Formula; Symmetry; Functional; G [GPa]; Young modulus [GPa]
R-MnO2; -; r2SCAN; 87; 220
FeRu; P-6m2; r2SCAN; 105; 271
scheelite-type HoCrO4; -; r2SCAN+U; 65; 173
C1 Fe3 Ni3; Pbcm; PBEsol; 57; 157